Simulation summary

At the HSE06 hybrid DFT level, tetragonal silver indium telluride [I-42d, no. 122] shows a theoretical direct gap Eg^dir of 0.95 eV. When it is measured, the smallest direct gap is 1.12 eV (300 K, absorption).
According to HSE06 hybrid DFT, tetragonal Hf2IrCuSn2 [I-42d, no. 122] has a theoretical direct gap Eg^dir of 0.71 eV, a crystal density of 11.53 g cm⁻³ and a formation energy with respect to competing phases of -98 meV atom⁻¹.